First-principles data

Formula & System & Theory & Remark & Result \\
\hline
clean AlAs (110) facet & reaction GaCH3(g) → GaCH3* (adsorption of a growth species), slab model with a 1.36 nm² lateral cell & RPBE//r2SCAN+rVV10 & not checked against measurements & adsorption energy (negative if bound) -1.22 eV \\
AlCl3 on hydroxylated α-Al2O3 (0001) with 5.1 on-top OH and 5.1 bridging OH groups per nm² & adsorbed without dissociation, 0.73/nm² & r2SCAN+rVV10 & not checked against measurements; a bond of the surface opens & adsorption energy (against half a free Al2Cl6 molecule) -1.94 eV \\
H_ad on the (100) face of Pd & most favorable site, 1.6 H atoms nm⁻² & RPBE on rescaled rev-vdW-DF2 geometries & the same calculation in rev-vdW-DF2 missed its lab check on pure metals & adsorption energy (H taken from gaseous ½ H2, negative if exothermic) -0.30 eV \\
atomic oxygen adsorbed on the silicon-terminated (111) surface of CoSi2 & most favorable site, 2.0 O atoms nm⁻² & r2SCAN+rVV10 on rescaled rev-vdW-DF2 geometries & the same calculation in rev-vdW-DF2 missed its lab check on pure metals; the thin clean slab is slightly more stable with its upper planes slid & adsorption energy (O taken from gaseous H2O minus H2, negative if exothermic) -0.14 eV \\
atomic P on the ferromagnetic Co(0001) surface & most favorable site, 2.1 P atoms nm⁻² & r2SCAN+rVV10 on rescaled rev-vdW-DF2 geometries & the same calculation in rev-vdW-DF2 missed its lab check on pure metals & adsorption energy (P taken from gaseous PH3 minus 3/2 H2, negative if exothermic) -1.18 eV \\
clean (11-20) AlN & reaction AlCH3(g) → AlCH3* (adsorption of a growth species), simulation box cross-sectional area: 1.07 nm2 & rev-vdW-DF2//r2SCAN+rVV10 & not checked against measurements & adsorption energy (negative if bound) -2.82 eV \\
AlMe3 adsorbed on a free monolayer of WSe2 & adsorbed without dissociation, 0.66/nm² & rev-vdW-DF2//r2SCAN+rVV10 & not checked against measurements & adsorption energy (against half a free Al2Me6 molecule) -0.05 eV \\
atomic H on the ferromagnetic Ni(111) surface & most favorable site, 2.1 H atoms nm⁻² & BEEF-vdW on rescaled rev-vdW-DF2 geometries & the same calculation in rev-vdW-DF2 missed its lab check on pure metals & adsorption energy (H taken from gaseous ½ H2, negative if exothermic) -0.33 eV \\
N_ad on the (110) face of W & most favorable site, 1.8 N atoms nm⁻² & r2SCAN+rVV10 on rescaled rev-vdW-DF2 geometries & the same calculation in rev-vdW-DF2 missed its lab check on pure metals & adsorption energy (N taken from gaseous NH3 minus 3/2 H2, negative if exothermic) -1.10 eV \\
atomic Cl on the Ni/Si-terminated NiSi(111) surface & axes b < a < c, 1.3 Cl atoms/nm², most stable site & rev-vdW-DF2 & this method missed its lab check on pure metals & adsorption energy (Cl taken from gaseous HCl minus ½ H2, negative if exothermic) -1.58 eV \\
atomic Cl on the Si-terminated tetragonal MoSi2(112) surface & 1.2 Cl atoms/nm², most stable site & r2SCAN+rVV10 on rescaled rev-vdW-DF2 geometries & the same calculation in rev-vdW-DF2 missed its lab check on pure metals & adsorption energy (Cl taken from gaseous HCl minus ½ H2, negative if exothermic) -1.60 eV \\
AlMe3 adsorbed on β-Si3N4(0001) with 6.0 Cl and 6.0 NH per nm² & adsorbed without dissociation, 0.67/nm² & r2SCAN+rVV10 & not checked against measurements; at best metastable, as a reacted form is lower in r2SCAN+rVV10 & adsorption energy (against half a free Al2Me6 molecule) 0.18 eV \\
AlMe2Cl adsorbed on amorphous SiO2 with 4.1 OH per nm² & adsorbed without dissociation, 0.69/nm² & r2SCAN+rVV10 & this method missed its lab check; one small patch, and a learned potential made the glass; the surface is metastable, as it has a lower form & adsorption energy (against half a free [AlMe2Cl]2 molecule) -0.85 eV \\
AlCl3 adsorbed on amine-functionalized monoclinic HfO2(001) with bridging NH2 and bridging OH at 3.8 and 3.8 per nm², respectively & adsorbed without dissociation, 0.95/nm² & rev-vdW-DF2//r2SCAN+rVV10 & not checked against measurements; the surface is metastable, as it has a lower form & adsorption energy (against half a free Al2Cl6 molecule) -1.60 eV \\
B_ad on the (110) face of Mo & most favorable site, 1.8 B atoms nm⁻² & r2SCAN+rVV10 on rescaled rev-vdW-DF2 geometries & the same calculation in rev-vdW-DF2 missed its lab check on pure metals & adsorption energy (B taken from gaseous BH3 minus 3/2 H2, negative if exothermic) -0.99 eV \\
dimethylaluminum chloride on clean GaP(110) & adsorbed without dissociation, 0.80/nm² & rev-vdW-DF2//r2SCAN+rVV10 & the same calculation in r2SCAN+rVV10 missed its lab check & adsorption energy (against half a free [AlMe2Cl]2 molecule) -0.93 eV \\
H_ad on the (110) face of Nb & most favorable site, 1.6 H atoms nm⁻² & RPBE on rescaled rev-vdW-DF2 geometries & the same calculation in rev-vdW-DF2 missed its lab check on pure metals & adsorption energy (H taken from gaseous ½ H2, negative if exothermic) -0.80 eV \\
AlMe3 adsorbed on bare Ge(100), with buckled dimers (p(2×2)) & coverage 0.78 per nm², intact & r2SCAN+rVV10 & this method missed its lab check; at best metastable, as a reacted form is lower in r2SCAN+rVV10 & adsorption energy (against half a free Al2Me6 molecule) -0.26 eV \\
clean GaAs(001)-β2(2×4) & reaction P2(g) → P2* (adsorption of a growth species), 2.55 nm² cell & rev-vdW-DF2//r2SCAN+rVV10 & not checked against measurements & adsorption energy (negative if bound) -1.02 eV \\
AlMe2Cl adsorbed on hydroxylated tetragonal SrTiO3(001), SrO-ended, with 3.3 OH that bridge two Sr and 3.3 lattice OH per nm² & adsorbed without dissociation, 0.83/nm² & RPBE-D3//r2SCAN+rVV10 & not checked against measurements; partly dissociated, with a bond stretched by over 18%; the real surface's reconstruction is left out; the surface is metastable, as it has a lower form & adsorption energy (against half a free [AlMe2Cl]2 molecule) -2.02 eV \\
AlMe2Cl adsorbed on bare amorphous InGaZnO4 & coverage 0.86 per nm², intact & rev-vdW-DF2//r2SCAN+rVV10 & not checked against measurements; one small patch, and a learned potential made the glass; at best metastable, as a reacted form is lower in r2SCAN+rVV10 & adsorption energy (against half a free [AlMe2Cl]2 molecule) -2.02 eV \\
AlMe2Cl adsorbed on Ir(111), with a quarter layer of O in fcc hollows (2×2) & adsorbed without dissociation, 0.98/nm² & rev-vdW-DF2 & not checked against measurements; at best metastable, as a reacted form is lower in r2SCAN+rVV10 & adsorption energy (against half a free [AlMe2Cl]2 molecule) -1.25 eV \\
AlCl3 on the bare 4H-SiC(11-20) surface & adsorbed without dissociation, 0.93/nm² & HSE06-D3//r2SCAN+rVV10 & the same calculation in r2SCAN+rVV10 missed its lab check & adsorption energy (against half a free Al2Cl6 molecule) -3.25 eV \\
AlCl3 on an unsupported h-BN monolayer & adsorbed without dissociation, 0.74/nm² & ωB97M-V//r2SCAN+rVV10 & not checked against measurements & adsorption energy (against half a free Al2Cl6 molecule) -0.22 eV \\
AlCl3 adsorbed on hydroxylated wurtzite ZnO(0001), with 5.6 bridging OH per nm² & coverage 0.92 per nm², intact & r2SCAN+rVV10 & not checked against measurements; partly dissociated, with a bond stretched by over 18%; the slab has an unscreened polarization field; at best metastable, as a reacted form is lower in r2SCAN+rVV10; a bond of the surface opens & adsorption energy (against half a free Al2Cl6 molecule) -3.24 eV \\
AlMe3 adsorbed on amorphous Ta2O5 with 4.7 OH per nm² & coverage 0.79 per nm², intact & rev-vdW-DF2//r2SCAN+rVV10 & not checked against measurements; one small patch, and a learned potential made the glass; the surface is metastable, as it has a lower form & adsorption energy (against half a free Al2Me6 molecule) -1.12 eV \\
AlMe3 adsorbed on bare anatase TiO2(101) & adsorbed without dissociation, 0.86/nm² & rev-vdW-DF2//r2SCAN+rVV10 & not checked against measurements & adsorption energy (against half a free Al2Me6 molecule) -0.93 eV \\
atomic P on the Al-terminated γ-TiAl(110) surface & indices of the four-atom cell, 1.5 P atoms/nm², most stable site & rev-vdW-DF2 & this method missed its lab check on pure metals & adsorption energy (P taken from gaseous PH3 minus 3/2 H2, negative if exothermic) -1.51 eV \\
one Ar atom on free-standing graphene with a ten-atom hole (two fused rings) whose 8 rim atoms each carry one H & - & RPBE-D3(0) on r2SCAN+rVV10 geometries & r2SCAN+rVV10 missed its lab check on the few such cases measured & adsorption energy (in its physisorption well, negative if bound) -0.117 eV \\
clean Si(001)-2×1, with its top layer of As & reaction GaCH3(g) → GaCH3* (adsorption of a growth species), simulation box cross-sectional area: 2.36 nm2 & RPBE//r2SCAN+rVV10 & not checked against measurements; a bond of the slab itself opens & adsorption energy (negative if bound) -1.33 eV \\
atomic N adsorbate on the Al3Sc (111) facet terminated by both Al and Sc & most favorable site, 1.1 N atoms nm⁻² & BEEF-vdW on rescaled rev-vdW-DF2 geometries & the same calculation in rev-vdW-DF2 missed its lab check on pure metals & adsorption energy (N taken from gaseous NH3 minus 3/2 H2, negative if exothermic) -0.32 eV \\
Cl_ad on the (111) face of Cu & most favorable site, 2.0 Cl atoms nm⁻² & rev-vdW-DF2 & this method missed its lab check on pure metals & adsorption energy (Cl taken from gaseous HCl minus ½ H2, negative if exothermic) -1.15 eV \\